PBEsol predicts that Cl at the Σ11 (113)[1-10] symmetric tilt grain boundary in bcc Mo (1.01 solute atoms per nm²) (remark: the same calculation in r2SCAN missed its lab check) has a segregation energy at the most stable site, relative to the most stable site in bulk Mo (negative = bound) of -2.28 eV.